compound & symmetry & system & theory & distance from Mn to its farthest first-shell neighbor [Å] & ΔV/V_0 [%] \\
\hline
Mn3B4 & Immm, no. 71 & at 16 GPa & r2SCAN & 2.315 & -5.944 \\